Simulation summary

PBEsol on HSE06 geometries predicts that a Nb_Hf-F_O pair in monoclinic HfO2 (P21/c) (charge 0, spin 1, on the O site with 3 Hf at a mean 2.08 Å, about C1 symmetry, nucleus: F with 2 Hf at 2.12 to 2.23 Å and 1 Nb at 2.22 Å, part of the defect, 2.22 Å from the atom with the most spin) (remark: in a test radical the isotropic part was over 25% off the all-electron value) has an isotropic part of the fluorine-19 hyperfine coupling of -5.34 MHz and a ¹⁹F axial hyperfine parameter (A∥ − a_iso)/2 of 11.5 MHz. r2SCAN molecular dynamics predicts that one impact of a neutral 35 eV Ar atom on clean (110) surface of molybdenum (normal incidence, aimed 0.1 Å from the topmost Mo atom, impact parameters 0.10 Å to top-layer Mo and 1.47 Å to Mo lying 2.1 Å below the top, slab temperature 0 K, depth measured from the topmost host atom (negative above it)) (remark: one trajectory, not a mean) has a nearest-neighbor distance of the projectile at t = 34.5 fs of 2.32 Å, a nearest-neighbor distance of the projectile at t = 44.6 fs of 3.39 Å, a nearest-neighbor distance of the projectile at t = 54.7 fs of 3.82 Å and a nearest-neighbor distance of the projectile at t = 64.8 fs of 4.30 Å. r2SCAN with HSE06 band edges gives a P_As center in cubic Ga7AlAs8 (F-43m) (ordered alloy, 16e site, 1 Al + 3 Ga neighbours at a mean 2.45 Å) an only stable charge state q of 0.00 e. HSE06 predicts that a Ge dangling bond bonded to two Si atoms and one Ge atom near the interface between SiO2 and fully relaxed Si0.5Ge0.5(001) (0.5 Å into the Si0.5Ge0.5 from interface 2, total charge 0, reaction: Ge-H + H2O → Ge-OH + H2) (remark: one path at one site in one model; the products have a lower arrangement; not checked against measurements) has a product-state energy referenced to the isolated neutral passivated defect and gaseous H2O of 1.10 eV. ωB97M-V//r2SCAN+rVV10 predicts that the reaction GeH3SiH3(g) + H* → SiH3* + GeH4(g) (exchange with a surface group; the molecule's Si atom gives one of its own H atoms to the leaving group, and takes the surface's) at a surface Ge atom on Ge(001)-2x1:H (2.56 nm² slab cell) (remark: not checked against measurements; a higher saddle may lie on the way; a lower path may exist) has an activation energy from the adsorbed state of 2.31 eV, an E_TS relative to separated reactants of 1.80 eV, a barrier for the back reaction of the adsorbed products of 2.34 eV and an overall reaction barrier, maximum energy rise from any state to a subsequent state, including product desorption of 2.31 eV. r2SCAN ΔSCF on HSE06 geometries gives a Ge atom (bonded to 1 N at 1.92 Å and 3 Ge at 2.43 to 2.54 Å; bonded to the added N; 1.9 Å into the Ge from the interface) at a Ge dangling bond (backed by three Ge) with N in place of the Ge (charge 0; 1.1 Å into the Ge from the interface) in a stack of Al2O3 on (001) germanium (remark: atoms' shifts narrowly missed their lab check; one small model of the interface) a ΔE_B(Ge 2p) referenced to the mean E_B inside the Ge without the defect of 0.17 eV. PBEsol on HSE06 geometries predicts that a Mg_B center in h-BN (at the measured lattice, charge +1, spin 1, about C3v symmetry, nucleus: B with 3 N at 1.44 to 1.45 Å, 3.82 Å from the atom with the most spin, mean of 3 alike) has an isotropic hyperfine parameter a for ¹¹B of -0.81 MHz, a dipolar hyperfine coupling T of ¹¹B (A∥ = a_iso + 2T) of 0.24 MHz, an e²qQ/h for ¹¹B of 3.44 MHz and an atomic spin population (Voronoi partitioning) of -0.001 electrons. HSE06 predicts that Si on Hf's site next to Si on Hf's site in HfSiO4 (I41/amd) (charge +1, spin 1/2, about C1 symmetry, nucleus: O with 1 Si at 1.70 Å and 1 Hf at 2.35 Å, with the most spin) has a local p-channel spin population (PAW-sphere projection) of 0.697 electrons.